Q: What does r2SCAN give for a (105) slab of Ag1 Ga1 Te3 Zn1 (I-42d, no. 122) (remark: perhaps lowered by a distortion)?
A: The E_surf is 0.32 J m-2.

Task: estimate the r2SCAN+rVV10 result for a (111) slab of Cu2 La1 Sb2 (Cmcm, no. 63).
Answer: WF 4.11 eV

Task: estimate the r2SCAN+U result for Cr1 F6 Mo1 (R-3, no. 148).
Answer: maximum atomic magnetic moment μ_max 2.38 μB, magnetisation μ0M 0.00 T and energy of the lowest non-ferromagnetic order relative to the ferromagnetic state -8 meV per magnetic atom

Task: estimate the r2SCAN result for the (11-1) surface of HgCdO2 (C2/m).
Answer: valence band maximum below the vacuum level 5.33 eV

Q: What does r2SCAN give for Hf1 N3 Zr2 (P-3m1, no. 164)?
A: The calculated density is 9.37 g/cm³, the signed distance to the hull of all other phases (positive above) is 39 meV atom⁻¹, the energy of cohesion is 7.28 eV atom⁻¹ and the D(EF) is 0.32 per eV per atom.

Task: estimate the r2SCAN+rVV10, with independent particles result for Nb1 Ti2 Zn1 (I4/mmm, no. 139).
Answer: imaginary refractive index k of the film at 193 nm 1.76, film RI at 193 nm 1.32 and thickness needed to block 193 nm light to OD 3 63 nm

Task: estimate the r2SCAN result for Co2 Ge3 Sc3 (Cmcm, no. 63).
Answer: maximum atomic magnetic moment μ_max 1.07 μB, magnetisation μ0M 0.00 T, absolute spin polarisation at the Fermi level 0.00 % and energy of the lowest non-ferromagnetic order relative to the ferromagnetic state -7 meV per magnetic atom

Task: estimate the r2SCAN result for Ge1 Rh3 Y2 (R-3m, no. 166).
Answer: transport spin polarization (negative if minority spins dominate) 0.00 %, minimum plasma frequency over all directions 3.48 eV, ħω_p (largest principal component) 5.74 eV, ρλ figure of merit 13.5 10⁻¹⁶ Ω m², ρ × λ (best axis) 8.2 10⁻¹⁶ Ω m² and ρ0λ along the worst transport axis 20.1 10⁻¹⁶ Ω m²

Task: estimate the r2SCAN+rVV10 result for K3 Sn1 Te3 (P21/c, no. 14).
Answer: magnetic moment 0.00 μB/atom

Task: estimate the HSE06+D3 result for Bi1 I1 O2 Pb1 (I4mm, no. 107).
Answer: ΔHf -1.11 eV atom⁻¹

Task: estimate the HSEsol result for Al1 Li1 Te2 (I-42d, no. 122).
Answer: computed min. direct gap 2.96 eV, calculated density 4.11 g/cm³ and signed distance to the hull of all other phases (positive above) -55 meV atom⁻¹

Task: estimate the r2SCAN result for a (10-11) slab of Ga1 Nb2 Ni3 (P63/mmc, no. 194).
Answer: WF 3.98 eV